Computed values

1. Ag5Pd5Sn2 (space group Pmmm), Pmmm order with 67% unlike pairs: r²SCAN electronic density of states near the Fermi level (within about 0.4 eV) 0.305 states/eV per atom
2. Al8Ni2PtIrW4 (space group Fmm2, no. 42): r²SCAN electronic density of states near the Fermi level (within about 0.4 eV) 0.455 states/eV per atom
3. Cr6Fe7 (space group R-3m, no. 166), (0001) in-plane biaxial strain of +2%: rMS-RPBEl (remark: doubtful) electronic density of states near the Fermi level (within about 0.4 eV) 1.010 states/eV per atom, electron spin polarization in an energy window around EF -11.50 %, largest on-site spin moment 2.630 Bohr magnetons
4. Bi4InSe7 (space group P-3m1, no. 164), (0001) in-plane biaxial strain of -1%: r2SCAN+D3(BJ) (remark: doubtful: the average over energy may be far from the value at the Fermi level itself, and can even change the other way) electronic density of states near the Fermi level (within about 0.4 eV) 0.232 states/eV per atom